Computed values

| formula | symmetry | system | method | remark | top optical phonon [cm⁻¹] |
|---|---|---|---|---|---|
| WRh | Pmma | +2.4% biaxial strain in the (010) plane | PET-OMat-S (machine-learned potential) | without LO-TO splitting | 182 |
| W-Pt compound WPt | Pmma | - | DFT-PBEsol | without LO-TO splitting | 187 |
| Ti-V-W compound TiV4W | F-43m | +2% biaxial strain in the (001) plane, other dimensions held | DFT-r2SCAN | without LO-TO splitting | 359 |
| Pb2FeWO6 (lead iron tungsten oxide) | Fm-3m | - | DFT-r2SCAN | without LO-TO splitting | 768 |